AgGaI4 [Cmcm] by r2SCAN -> ρ$_{calc}$ 4.98 g/cm3, decomposition energy ΔE$_{d}$ (compound minus competing phases) 44 meV per atom, cohesive energy (E$_{coh}$) 2.27 eV/atom
SnHgTl$_{2}$Se$_{4}$ [I-42m] by HSE06+D3 -> volume per atom 26.6 Å3/atom
Y$_{2}$CaH$_{6}$ [I4/mmm] by r2SCAN -> volume per atom 12.1 Å3/atom
LuHCl2 [P63/mmc] by HSE06 -> calculated minimum vertical gap between the valence and conduction bands 5.38 eV
IrLaGe$_{3}$ [I4mm] by r2SCAN -> ρ$_{calc}$ 9.09 g/cm3, decomposition energy ΔE$_{d}$ (compound minus competing phases) -56 meV per atom, density of states at the Fermi level 0.28 per eV per atom
Fe$_{3}$LuB$_{2}$ [P6/mmm] by r2SCAN -> ρ$_{calc}$ 9.09 g/cm3, decomposition energy ΔE$_{d}$ (compound minus competing phases) 116 meV per atom, cohesive energy (E$_{coh}$) 5.39 eV/atom, density of states at the Fermi level 0.43 per eV per atom
MgBeSi2N4 [Pc] by DD-r2SCANH -> calculated band-gap energy 7.36 eV
RuSi2BP5 [P1] by PBE -> volume per atom 15.4 Å3/atom
Nd2CrN2S [Pmmn] by HSE06 -> volume per atom 16.8 Å3/atom
Ni$_{2}$ScB$_{2}$ [I4/mmm] by r2SCAN+rVV10 (remark: the magnetic order is undecided) -> largest atomic magnetic moment 0.11 μ_B, volume magnetization μ$_{0M}$ 0.06 T, magnitude of the spin polarization at the Fermi level 13 %, ferromagnetic stabilization energy relative to the lowest competing magnetic order 1 meV per magnetic atom
Lu$_{3}$GdO$_{6}$ [R3] by PBE -> largest atomic magnetic moment 6.78 μ_B, volume magnetization μ$_{0M}$ 0.57 T, ferromagnetic stabilization energy relative to the lowest competing magnetic order 0.0 meV per magnetic atom
B2 FeCo [Pm-3m] by r2SCAN -> ΔH$_{f}$ -0.22 eV/atom
Si2O3Br2 [I213] by r2SCAN -> ΔH$_{f}$ -2.22 eV/atom
β-B2O3 [Cmc21] by r2SCAN+rVV10 -> ΔH$_{f}$ -2.58 eV/atom; vs observed: B2O3 (amorphous, vitreous): formation enthalpy -1252.2 kJ/mol, or -2.5956 eV/atom (298 K)
ZrMn6P4 [P-6m2] by PBE -> ΔH$_{f}$ -0.71 eV/atom
Hf(CN$_{2}$)$_{2}$ (hafnium carbodiimide) [I4/mmm] by HSE06 -> volume per atom 10.9 Å3/atom
Sc5As3P [P4/nmm] by PBEsol, at 300 K with vibrations -> mean atomic volume at T = 300 K from the PBEsol functional with lattice vibrations 19.50 Å3/atom
Ba3Mn5O8 [P-4] by r2SCAN+U -> largest atomic magnetic moment 4.08 μ_B, volume magnetization μ$_{0M}$ 0.22 T, ferromagnetic stabilization energy relative to the lowest competing magnetic order -87 meV per magnetic atom
Ti$_{4}$CdCu$_{3}$O$_{12}$ [Im-3] by PBE -> ρ$_{calc}$ 5.51 g/cm3, decomposition energy ΔE$_{d}$ (compound minus competing phases) 73 meV per atom, cohesive energy (E$_{coh}$) 5.54 eV/atom
kesterite silver zinc tin sulfide by HSE06 -> calculated band-gap energy 1.64 eV
CoCs$_{2}$H$_{5}$ [Fmm2] by r2SCAN -> ΔH$_{f}$ -0.09 eV/atom
HfRu$_{2}$Ge [Fm-3m] by r2SCAN -> magnetization M 0.00 μB/atom
Li$_{7}$N$_{2}$I [Fd-3m] by r2SCAN -> ΔH$_{f}$ -0.64 eV/atom
TaCoO₄ [No. 109] by r2SCAN -> ρ$_{calc}$ 8.22 g/cm3, decomposition energy ΔE$_{d}$ (compound minus competing phases) 65 meV per atom, cohesive energy (E$_{coh}$) 6.30 eV/atom
YPaBr8 [I-4] by HSE06 -> calculated minimum vertical gap between the valence and conduction bands 2.19 eV
LaPt5As [R-3m] by r2SCAN -> ΔH$_{f}$ -0.71 eV/atom
RbAu2SbP2 [C2/c] by r2SCAN+rVV10 -> ΔH$_{f}$ -0.27 eV/atom
WFeHg$_{2}$O$_{6}$ [P-1] by r2SCAN+U -> ρ$_{calc}$ 10.01 g/cm3, decomposition energy ΔE$_{d}$ (compound minus competing phases) 153 meV per atom
CuHfLiP$_{2}$ [P3m1] by r2SCAN -> ρ$_{calc}$ 6.63 g/cm3, decomposition energy ΔE$_{d}$ (compound minus competing phases) -3 meV per atom, cohesive energy (E$_{coh}$) 4.61 eV/atom, density of states at the Fermi level 0.08 per eV per atom
KNa2Cd3P3 [P63/mcm] by r2SCAN -> ρ$_{calc}$ 3.86 g/cm3, decomposition energy ΔE$_{d}$ (compound minus competing phases) 55 meV per atom, cohesive energy (E$_{coh}$) 2.23 eV/atom
Cu(OH)F (copper hydroxyfluoride) [Cc] by r2SCAN+rVV10 -> ΔH$_{f}$ -1.27 eV/atom
NiBa$_{2}$H$_{5}$ [I4mm] by r2SCAN -> ρ$_{calc}$ 4.58 g/cm3, decomposition energy ΔE$_{d}$ (compound minus competing phases) 1 meV per atom, cohesive energy (E$_{coh}$) 3.08 eV/atom